First-principles data

r²SCAN molecular dynamics run on SiC (P63mc, no. 186), carbon recoil atom, 4H structure, one of the nonequivalent lattice sites, 4-fold coordinated by Si, 192-atom simulation cell, T = 0 K, initial velocity along [0.59 -1 0.41 -0.04] at 34° to a nearest-neighbor direction, aimed 0.4 Å wide of the C atom 3.0 Å ahead finished: farthest excursion of the struck atom (after a recoil of 11.9 eV) = 1.26 Å, farthest excursion of the struck atom (after a recoil of 14.3 eV) = 1.49 Å, farthest excursion of the struck atom (after a recoil of 17.2 eV) = 1.95 Å, farthest excursion of the struck atom (after a recoil of 20.6 eV) = 2.99 Å, farthest excursion of the struck atom (after a recoil of 24.8 eV) = 3.82 Å, farthest excursion of the struck atom (after a recoil of 27.1 eV) = 3.80 Å